{"formula": "SnF4 (tin(IV) fluoride)", "sg": "I4/mmm", "case": "temperature: 300", "xc": "Boltzmann equation in the hybrid HSE06+D3", "average κ_L at 300 K (HSE06, BTE) [W/m·K]": 6.58, "lattice thermal conductivity along the least conductive direction at 300 K (BTE, HSE06) [W/m·K]": 1.75, "HSE06 Boltzmann-transport lattice thermal conductivity anisotropy (highest/lowest direction) at 300 K": 5.13, "average phonon broadening relative to mode frequency at 300 K from the BTE with the HSE06 hybrid functional [%]": 2.97, "off-diagonal fraction κ_OD/κ_L at 300 K from phonon Boltzmann transport at the HSE06 level [%]": 4.40}
{"formula": "BaZnBr4", "sg": "Pnna", "case": "temperature: 300", "xc": "r2SCAN", "c-axis κ_lat at 300 K from first-principles Boltzmann transport (r²SCAN) [W/m·K]": 0.38}
{"formula": "BeAlAsTe", "sg": "Pmm2", "xc": "r2SCAN", "volume per atom [Å³ per atom]": 23}
{"formula": "intermetallic Hg2Tl3", "sg": "I-43d", "xc": "r2SCAN", "spectral bandwidth of optical hyperbolicity [eV]": 0.00, "chroma C*": 6, "lightness index L*": 86, "a* (+ red, − green)": 3, "CIELAB yellow-blue coordinate b*": 5, "minimum plasma energy over polarizations [eV]": 2.98}